Computed values

Calculations on Mo$_2$Os$_2$N in R$\bar{3}$m, #166 with a learned potential, on a structure that the potential relaxed and DFT didn't yield a volume after relaxation with a machine-learning interatomic potential instead of DFT of 12.61 Å3/atom, an energy of formation ΔE$_f$ from a machine-learned interatomic potential at the geometry optimized with that potential rather than DFT of -0.191 eV atom⁻¹ and a MLIP energy above competing phases (MLIP-relaxed structure, no DFT relaxation) of 23 meV per atom.

With r2SCAN+D4, without spin-orbit coupling, averaged at 300 K, over all directions, we obtain for Sb4TeS5 in Pmn21 an average hole effective mass of 0.84 m_0.

With r2SCAN+rVV10, we obtain for InSnGeAs(122) in Pmn2$_1$, #31 a surface energy of 0.82 J/m^2.

With DFT (r2SCAN), we obtain for zinc-blende CoN a net magnetic moment μ of 0.00 μB/atom.

With r2SCAN+rVV10, we obtain for ZnBe3Se4 in P-43m (temperature: 300) a lattice contribution to the c-axis thermal conductivity at 300 K from Boltzmann transport theory at the r2SCAN level of 28.73 W/mK.

Calculations on Li$_2$InAl in F$\bar{4}$3m, #216 with DFT (r2SCAN) yield a heat of formation of -0.27 eV atom⁻¹.

With DFT (r2SCAN), we obtain for PbZnF$_6$ in R$\bar{3}$, #148 a ρ$_{calc}$ of 5.81 g/cm3, an E$_{hull}$ (compound itself excluded from the hull) of -32 meV per atom and a cohesive energy of the solid of 3.49 eV atom⁻¹.

Calculations on GdMgRuB$_6$ in P2/m, #10 with DFT (r2SCAN) yield an average volume per atom of 10.2 Å3/atom.

Calculations on MnTi$_2$O$_5$ in P$\bar{1}$, #2 with r2SCAN+U yield a bulk modulus K of 180 GPa.

Calculations on Rb$_3$CuO$_2$ in P2$_1$/c, #14 (temperature: 300) with r2SCAN+U yield a κ$_L$ along c at 300 K (r2SCAN+U, phonon BTE) of 0.73 W/mK.

Calculations on RbCuAl$_2$Te$_4$ in Ama2, #40 with r2SCAN+rVV10 yield a calculated E$_g$ (direct) of 1.29 eV.

With DFT (r2SCAN), we obtain for Sr$_8$Au$_3$Si$_{12}$ in Cmm2, #35 a shear modulus of elasticity of 44 GPa and an elastic modulus of 106 GPa.

Calculations on BaOs$_2$Si$_2$ in Pnma, #62 with DFT (r2SCAN) yield an average volume per atom of 20.1 Å3/atom.

Calculations on SF$_4$(111) in Fdd2, #43 with r2SCAN+rVV10 yield a surface energy of 0.09 J/m^2.

Calculations on Li$_3$TlF$_6$ in R3, #146 (gap: G0W0) with G0W0 from r2SCAN yield a calculated smallest direct gap from G₀W₀, neglecting the electron–hole interaction of 7.02 eV.

Calculations on Sc$_4$C$_3$ in I$\bar{4}$3d, #220 with phonons at Γ and the response to a field (r2SCAN) yield a static dielectric constant used in AMSET of 51.9 and a ħω_po of 56 meV.

Calculations on YScSi2O4N2 in C2/c with DFT (r2SCAN) yield a net magnetic moment μ of 0.00 μB/atom.

With r2SCAN+rVV10, we obtain for BaSnAs2 in I-42d a ρ$_{calc}$ of 5.41 g/cm3 and a cohesive energy of the solid of 3.68 eV atom⁻¹.

Calculations on NiZr(BO$_3$)$_2$ in R$\bar{3}$, #148 with DFT (r2SCAN) yield a bulk modulus K of 172 GPa.

Calculations on HfZnAl$_2$ in P4/mmm, #123 with DFT (r2SCAN) yield a Fermi velocity (RMS average) of 9.57 10⁵ m/s, a plasma frequency ω$_p$ along a of 5.72 eV, a plasma energy along the b direction of 5.72 eV and a c-axis plasma frequency of 6.13 eV.

Calculations on Pb$_3$Sb$_4$O$_9$(11$\bar{2}$0) in R3, #146 with DFT (r2SCAN) yield a surface energy of 0.16 J/m^2.

Calculations on the (12-32) surface of CsTaBr6 in R-3 with r2SCAN+rVV10 yield a surface energy of 0.20 J/m^2.

With DFT (r2SCAN), we obtain for Mg$_2$Mn(CN$_2$)$_3$ in P6$_3$/mcm, #193 a maximum atomic magnetic moment μ$_{max}$ of 4.17 Bohr magnetons, a magnetisation μ$_{0M}$ of 0.00 T and an E(lowest non-FM order) − E(FM) of -78 meV per magnetic atom.

With DFT (r2SCAN), we obtain for Zn$_{15}$In$_2$P$_{12}$ in F222, #22 a ρ$_{calc}$ of 4.67 g/cm3, an E$_{hull}$ (compound itself excluded from the hull) of 18 meV per atom and a cohesive energy of the solid of 2.60 eV atom⁻¹.

Calculations on BaYTiN$_3$ in C2/c, #15 with HSEsol, of the electrons alone, at long wavelengths yield a birefringence δ of 0.153 and a RI of 2.675.

With DFT (r2SCAN), we obtain for La$_2$YWO$_3$N$_3$ in P2$_1$, #4 a shear modulus of elasticity of 71 GPa and an elastic modulus of 185 GPa.

Calculations on LiGaAlAsTe2 in Cmc21 with r2SCAN+rVV10 yield a net magnetic moment μ of 0.00 μB/atom.

Calculations on Ag$_2$SiO$_3$ in Pca2$_1$, #29 with r2SCAN+rVV10 yield a bulk modulus K of 86 GPa.

Calculations on La$_2$ThO in P4/nmm, #129 with r2SCAN+rVV10 yield an average volume per atom of 25.4 Å3/atom.

With Meep, on r2SCAN, we obtain for BaRe$_2$Os$_2$B$_4$ in P$\bar{4}$, #81 a dense-line contrast of the mask of 96.2 % and a two-pitch best-focus delta of the mask of 6.1 nm.

Calculations on Cs$_2$Cd$_3$Se$_3$S in C2, #5 (no spin) with DFT (r2SCAN) yield an average volume per atom of 32.3 Å3/atom.

Calculations on CsCoMn$_2$O$_6$ in P6$_3$/mcm, #193 with r2SCAN+U yield a shear modulus of elasticity of 33 GPa and an elastic modulus of 85 GPa.